At the DFT (PBE) level, a neutral vacant Ga site (Va_Ga) (site 2 of 2) in ordered Ga0.75Al0.25As (Pmm2) (32-atom cell) (remark: doubtful: the moment doesn't fit the electron count, so bands are partly filled on this k-mesh) shows a net μ_spin per cell of 1.86 Bohr magnetons and a largest local magnetic moment (spin contribution) of 0.266 Bohr magnetons.

According to DFT-LDA, a neutral Sb-on-In antisite (Sb_In) (next to 1 As and 3 Sb) in ordered InAs0.5Sb0.5 (P3m1) (36-atom cell) (remark: doubtful) has a net μ_spin per cell of 0.232 Bohr magnetons and a largest local magnetic moment (spin contribution) of 0.064 Bohr magnetons.